Calculations on omega-titanium (under biaxial strain of -0.5% in the (0001) plane) with MEAM (force field) yield a strain energy Es of 0.671 meV per atom and an avg. in-plane stress (+ = tension) of -1.222 GPa.

Calculations on CsCl-type MgPd (under biaxial strain of -1% in the (001) plane) with EAM (force field) yield a strain energy Es of -0.387 meV per atom and an avg. in-plane stress (+ = tension) of 0.358 GPa.